Computed values

| Compound | Space group | Functional | Remark | E_mix (ref. YSb and YP, both Fm-3m) [meV per atom] |
|---|---|---|---|---|
| ordered YSb0.75P0.25 | Pm-3m | r²SCAN+rVV10 | doubtful: it includes the strain energy of another functional's geometry | 81.71 |